- 4H-SiC (space group P63mc), interstitial Au, 4H polytype, charge +2, spin 1/2, about Cs symmetry, nucleus: Si with 4 C at 1.84 to 1.89 Å, 1.84 Å from the atom with the most spin, mean of 2 alike: hybrid DFT (HSE06) (remark: the isotropic part lacks core polarization) eigenvalue of A(²⁹Si) closest to zero 23.2 MHz, intermediate-magnitude principal value of the ²⁹Si hyperfine tensor 23.4 MHz, ²⁹Si HF tensor principal value A_ii (largest in magnitude) 24.1 MHz
- diamond cubic Si (space group Fd-3m), Be on Si's site, charge -1, spin 1/2, about Cs symmetry, nucleus: Si with 4 Si at 2.36 to 2.37 Å, 2.36 Å from the atom with the most spin, mean of 2 alike: hybrid DFT (HSE06) (remark: probably depends on the cell's size; the isotropic part lacks core polarization) eigenvalue of A(²⁹Si) closest to zero 2.50 MHz, intermediate-magnitude principal value of the ²⁹Si hyperfine tensor 3.49 MHz, ²⁹Si HF tensor principal value A_ii (largest in magnitude) -6.11 MHz